First-principles data

Q: What does PBEsol ΔSCF on r2SCAN geometries give for a substitutional F impurity at the O site adjacent to a vacant O site in monoclinic HfO$_2$ (space group #14) (charge -1, on the O site with 4 Hf at 2.14 to 2.25 Å and the O site with 3 Hf at 2.04 to 2.14 Å, atom: Hf with 5 O at 2.07 to 2.25 Å and 1 F at 2.22 Å, 1.9 Å from the defect) (remark: such values missed their lab check, which had only other elements; the frozen core may make Hf's shifts 10 to 20% too large)?
A: The core-level Hf 4f binding-energy shift (relative to the perfect crystal) is -1.83 eV.

Q: What does r2SCAN+rVV10 give for Pb adatom on free-standing graphene with a hexavacancy (one six-membered ring missing) whose 6 rim atoms are replaced by N (remark: not checked against measurements; the atom falls into the opening, which then holds it; leaving the opening costs more)?
A: The barrier to pass through the sheet from where it lands is 0.00 eV.

Task: estimate the LAK on r2SCAN geometries result for an O atom (bonded to 1 In and 3 Zn at 1.96 to 2.14 Å) in low-density amorphous InGaZnO$_4$ (5.24 g/cm³) (defect-free quenched configuration #4) (remark: such values missed their lab check; a learned potential made the glass).
Answer: quadrupole coupling C_Q of ¹⁷O 2.07 MHz

Task: estimate the rev-vdW-DF2//r2SCAN+rVV10 result for pyridine adsorbed on dried amorphous SiO2, with strained, exposed Si and 1.4 free OH per nm² (undissociated, 0.69 molecules/nm²) (remark: the same calculation in r2SCAN+rVV10 missed its lab check; one small patch, and a learned potential made the glass; the surface is metastable, as it has a lower form).
Answer: adsorption energy (negative if bound) -1.75 eV

Q: What does PBE0-D3(BJ)//ωB97X-D3(BJ) give for gaseous Bi(NH2)3 (name: triamidobismuth) (remark: not checked against measurements)?
A: The vertical ionization energy is 8.20 eV and the adiabatic ionization energy is 7.95 eV.

Task: estimate the transition-state theory on optB88-vdW//r2SCAN+rVV10 result for the reaction Mo(C6H6)2 → Mo(C6H6)* + C6H6* on pristine W(110) (1.13 nm² surface unit cell, gas-phase pressure of 10 Pa) (remark: r2SCAN+rVV10 missed its lab check on sticking probabilities; a higher saddle may lie on the way; a structure isn't fully relaxed; crowded by its periodic images; the adsorbed molecule has a nearly broken bond; with estimated vibrations).
Answer: log10 of the net rate per site in s⁻¹, ignoring competing reactions (150 °C) -2.0, log10 of the net rate per site in s⁻¹, ignoring competing reactions (250 °C) 1.0, log10 of the net rate per site in s⁻¹, ignoring competing reactions (350 °C) 3.0 and log10 of the net rate per site in s⁻¹, ignoring competing reactions (450 °C) 4.0

Task: estimate the rev-vdW-DF2 result for AlF$_2$* → AlF* + F* on Mo(321) (remark: this method missed its lab check).
Answer: activation barrier from the adsorbed reactant 0.10 eV

Q: What does r2SCAN on r2SCAN+rVV10 geometries give for a C atom (bonded to 3 H and Pt; 4.3 Å above the adsorbate-free surface's top heavy atom; one of 2 alike) of intact adsorbed Pt(MeCp)Me3 on Ir(111) slab with a p(2×2) array of O adatoms in threefold fcc positions (¼ monolayer) (areal coverage of 0.98 per square nanometer) (remark: a charge-transfer final state, so the main line may lie higher)?
A: The Bader charge of C (with the core hole, counting its charge) is -1.03 e and the adsorbate's gain of Bader electrons with the core hole (which overstates the charge transfer) is 0.62.